DFT results

NaYIrO4 (Pnma) by r2SCAN meta-GGA (remark: the crystal is unstable) => reaction energy for O2 evolution 2.21 eV per molecule
Cd2Ga2Se5 (P21) by r2SCAN+rVV10 => theoretical band-gap energy 1.75 eV
La2PdSb2 (P63mc) by r2SCAN+rVV10 => theoretical band-gap energy 0.00 eV
(102) AgGaSe4Zn2 surface (I-42m) by RPBE (remark: relaxed again to a volume 9% larger than its try's) => DFT (RPBE) adsorption energy for C* 4.57 eV
Te2TlY (R-3m) by r2SCAN+rVV10 => formation energy from the elements -1.24 eV atom⁻¹
AlCu4In3Se8 (P1) by r2SCAN meta-GGA => net magnetic moment μ 0.00 μB per atom
yttrium oxyselenide (P-3m1) by optB86b-vdW => theoretical smallest direct gap 2.46 eV
BGO (bismuth orthogermanate), ion: O, by: vacancy, directions: 1 by r2SCAN (on a learned potential's structures, which DFT didn't relax again where its forces were small, with any size correction from that potential's own relaxations) => activation energy for oxygen migration by the vacancy mechanism along the most favourable path 1.29 eV
LaSi2P6 (Cmc21), (001) surface by r2SCAN meta-GGA (remark: may be polar) => γ_surf 0.83 J/m²
Sn4Zr5 (P63/mcm) by r2SCAN meta-GGA => formation energy from the elements -0.65 eV atom⁻¹
wurtz-stannite CdLi2S4Si by G₀W₀@r2SCAN (with r2SCAN's spin-orbit coupling added) => theoretical direct QP gap (G₀W₀+SOC) 4.62 eV, theoretical difference between the direct and fundamental band gaps (G0W0+SOC) 0.05 eV
HoBiTe3 (R3m), neutral Te vacancy by r2SCAN+rVV10 (remark: 4f moments left out) => M_tot(with vacancy) − M_tot(pristine) 0.00 Bohr magnetons
Nb2W3Mo4 (P-3m1), (11-22) surface by r2SCAN meta-GGA => electron work function 3.89 eV
Al16N16O15SeZn16 (Cm) by r2SCANh => theoretical band-gap energy 2.93 eV
AuCuGaInTe4 (I-4) by HSE06+D3 => theoretical smallest direct gap 0.90 eV, bandgap calculated with spin–orbit coupling (SOC) 0.67 eV, ρ 6.89 g/cc, decomposition energy (negative if stable) 15 meV per atom
Ge3As2Te6 (R-3m) by rev-vdW-DF2 => net magnetic moment μ 0.00 μB per atom